According to hybrid DFT (HSE06), an N atom (bonded to 3 Si at 1.69 to 1.78 Å; 2.9 Å from the defect's centre; 6.5 Å into the amorphous Si3N4 from the interface) at an N vacancy (charge -1; 4.6 Å into the amorphous Si3N4 from the interface) in a stack of SiO₂/Si₃N₄ stack (remark: one small model of the interface) has a nitrogen partial atomic charge (IAO scheme, ground state) of -1.18 e. At the optB88-vdW//rev-vdW-DF2 level, the surface reaction CHCCHCHCC* + O* ⟶ CCCHCHCC* + OH* on the Mo(110) slab (remark: not checked against measurements) shows a reaction energy with each species adsorbed separately of 1.19 eV. At the transition-state theory on ωB97M-V//r2SCAN+rVV10 level, the reaction O-H* + HfCl4 → O-HfCl3* + HCl (first ligand exchange) on Si0.5Ge0.5(100), with OH on each dimer's Si and H on its Ge, on alternate sides of the row (1.22 nm² cell) (remark: r2SCAN+rVV10 missed its lab check on barriers; one random arrangement of the alloy) shows a log₁₀ of the rate of crossing the barrier from the gas, per free site, in s⁻¹, at p = 1 Torr and T = 400 °C of 4.2, a log10 of the rate constant in s⁻¹ from the adsorbed state at 100 °C of 2.3, a log10 of the rate constant in s⁻¹ from the adsorbed state at 200 °C of 4.5, a log10 of the rate constant in s⁻¹ from the adsorbed state at 300 °C of 5.9 and a log10 of the rate constant in s⁻¹ from the adsorbed state at 400 °C of 6.9. According to scalar-relativistic CCSD(T), the B–Ni pair (neutral atoms, isolated) (lowest-energy electronic solution found, head-on encounter, energy as E_CM) (remark: not checked against measurements) has a closest-approach distance at 1 eV of 1.245 Å, a closest-approach distance at 3 eV of 1.183 Å, a closest-approach distance at 10 eV of 1.046 Å, a closest-approach distance at 30 eV of 0.874 Å, a closest-approach distance at 100 eV of 0.678 Å and a closest-approach distance at 300 eV of 0.501 Å.